Formula	Symmetry	System	Method	Result
CdLi2SiGe2	R3m, No. 160	-	PBEsol+D3(BJ)	computed E_gap 0.00 eV
disodium telluride (110)	Fm-3m, No. 225	12.9 Å thick film	PBE	mean nearest-neighbour (NN) spacing 3.117 Å; film thickness (nucleus to nucleus) 10.33 Å; minimum nearest-neighbour distance 3.076 Å